Computed values

[r²SCAN+rVV10] Zr3Se2 (I4/mmm): compression modulus = 71 GPa
[r²SCAN+rVV10] Hg₃Cd₄O₆(OH)Cl (P2/m): compression modulus = 45 GPa
[DFT (r2SCAN)] RaPd₅ (Pnma): compression modulus = 83 GPa
[DFT (r2SCAN)] Mg3Pd20Si6 (F-43m): compression modulus = 144 GPa
[r²SCAN+rVV10] RaB₂O₄ (R3̄c): compression modulus = 44 GPa
[DFT (r2SCAN)] Ni9Al6Si10 (R3m): compression modulus = 165 GPa
[DFT (r2SCAN)] Sc₃AlO₆ (Ia3̄): compression modulus = 190 GPa
[DFT (r2SCAN)] Ba₂OsO₆ (P3̄m1): compression modulus = 88 GPa
[r²SCAN+rVV10] NaScZr₂S₆ (P3̄1m): compression modulus = 33 GPa
[DFT (r2SCAN)] Cs₂Ir₅O₁₀ (C2/m): compression modulus = 136 GPa
[DFT (r2SCAN)] cubic KBiO₃ (Pn3̄): compression modulus = 65 GPa
[r²SCAN+rVV10] K₂Au₂TiTe₄ (P4₂/mcm): compression modulus = 28 GPa
[DFT (r2SCAN)] Li₃Sr₃MgGa₅Al₈N₁₆ (P1): compression modulus = 133 GPa
[DFT (r2SCAN)] Sr₃La₅Al₈O₂₄ (Pm3̄m): compression modulus = 196 GPa
[DFT (PBEsol)] Rh₂SiSb (P2₁/m): compression modulus = 176 GPa
[DFT (r2SCAN)] ScZrCu₂As₃ (P2₁/m): compression modulus = 109 GPa